First-principles data

Task: estimate the PET-OMat-S (machine-learned potential) result for a Zr2PdZn(110) slab (space group P4/mmm, #123) (4.8 Å thin film).
Answer: surface energy σ 1.41 J/m2

Task: estimate the r²SCAN result for substitutional mercury on the cadmium site in zincblende CdTe (1/16 substitution).
Answer: theoretical largest eigenvalue gap in the neighborhood of the Fermi level 1.024 eV and theoretical gap between the highest occupied and lowest unoccupied levels 1.024 eV
In the lab, undoped CdTe (β, F-43m) shows a band gap of 1.44 eV (300 K).

Q: What does GGA-PBEsol give for wurtzite CdS (space group P63mc, #186)?
A: The theoretical energy band gap is 1.05 eV.
When it is measured, the band gap is 2.42 eV (bulk).

Q: What does LDA give for RbNiCl3 (space group P63/mmc)?
A: The largest local magnetic moment (spin contribution) is 1.402 Bohr magnetons.
In experiments on it, the ordered moment is 1.6 μB (for Ni, extrapolated to 0 K).

Q: What does GGA-PBE give for the (11-20) surface of ScTlS2 (space group P63/mmc) (9.5 Å film)?
A: The nearest-neighbor distance averaged over all atoms is 2.640 Å, the z_max − z_min of the slab's atomic positions is 9.152 Å and the shortest interatomic distance is 2.434 Å.

Task: estimate the r2SCAN+D4 result for HgMgZn4S4Se2 (space group Cm, #8).
Answer: effective mass of electrons 0.17 m₀

Q: What does PBE+D3(BJ) give for a neutral native zirconium interstitial in ZrPtSe3Te (space group P3m1, #156) (24-atom supercell, referenced to the pure elements)?
A: The formation enthalpy is -1.36 eV.

Q: What does GGA-PBE give for an epsilon-In2S3(0001) slab (11.9 Å thin film)?
A: The nearest-neighbor distance averaged over all atoms is 2.584 Å, the z_max − z_min of the slab's atomic positions is 9.131 Å and the shortest interatomic distance is 2.509 Å.